Computed values

ordered MoS1.5Se0.5 in P3m1, no. 156, +2.4% shear strain between [11-20] and [0001] by r2SCAN (remark: doubtful) → mean electron mass 0.56 electron masses
MgZn5O6 in Cm, no. 8 by PBE → mean electron mass 0.18 electron masses
SbFeO2F2 in C2/c, no. 15, +2% biaxial strain in the (100) plane by PBEsol (remark: doubtful) → mean electron mass 6.26 electron masses
CdZn7Te8 in R3m, +2% biaxial strain in the (0001) plane by PBE+D4 → mean electron mass 0.07 electron masses
YScAlN3 in Amm2, no. 38 by PBE → mean electron mass 0.30 electron masses
Mg3Cd2O5 in I4/mmm by vdW-DF-cx → mean electron mass 0.22 electron masses
Pb2TiSnO6 in P4/mmm, no. 123 by PBE → mean electron mass 0.30 electron masses
ordered Sn0.5Si0.5O2 in C2, no. 5, +1.2% biaxial strain in the (010) plane by PBE+D3(BJ) → mean electron mass 0.63 electron masses
Ag3Cl2Br in Immm, no. 71 by PBE → mean electron mass 0.24 electron masses
Sr2H2ClBr in P4mm, no. 99 by PBE → mean electron mass 0.53 electron masses
MoWS4, sheet by PBE → mean electron mass 0.40 electron masses
Sn3S4Se2 in Cm, no. 8 by LDA → mean electron mass 0.31 electron masses